Within GGA-PBEsol, Li2Sn2BrCl5 (No. 1) is found to have an ε(0) of 18.7.

Within r²SCAN, calcium hexafluorotitanate (CaTiF6) (No. 225) (+1% uniaxial strain along [110]) is found to have an ε(0) of 5.9.

vacancy-ordered double perovskite cesium titanium bromide was studied in GGA-PBEsol, where its ε(0) equals 8.0.

Within GGA-PBEsol, LuSc3N4 (No. 215) is found to have an ε(0) of 12.7.

Within r²SCAN, tantalum pentoxide (Ta2O5) (No. 12) (+2% biaxial strain in the (100) plane, other dimensions held) is found to have an ε(0) of 17.0. As measured, unstrained Ta2O5 (amorphous) has a static permittivity of 23.

Within GGA-PBEsol, BeCdZn3Se5 (No. 44) (remark: doubtful) is found to have an ε(0) of 10.2.

YSbO4 (No. 141) was studied in r²SCAN, where its ε(0) equals 11.6.

chalcopyrite CuBSe2 (No. 122) was studied in GGA-PBEsol, where its ε(0) equals 10.8.

Within GGA-PBEsol, Mg3Zn2S3Se2 (No. 160) (-2.25% uniaxial strain along [1-100], other dimensions held) is found to have an ε(0) of 7.8.

BeZnSe2 (No. 122) was studied in GGA-PBEsol, where its ε(0) equals 9.2.

Within r²SCAN, GeO2 (C2/c) is found to have an ε(0) of 6.2. When GeO2 (phase not stated) is measured, the static permittivity is 7.44 (in the basal plane, 298 K, infrared).

Within DFT-LDA, antifluorite dimagnesium carbide is found to have an ε(0) of 16.1.

CsRbTe (F-43m) was studied in r²SCAN, where its ε(0) equals 5.8.

Within GGA-PBEsol, Ba3Ga2WO9 (No. 164) is found to have an ε(0) of 39.1.

Within r2SCAN+D3(BJ)-ATM, LiSnBr3 (P21/m) (+3.38% shear strain between [100] and [010]) is found to have an ε(0) of 19.0.

CsK2ScP2O8 (No. 164) (-2.4% uniaxial strain along [11-20]) was studied in r²SCAN, where its ε(0) equals 9.1.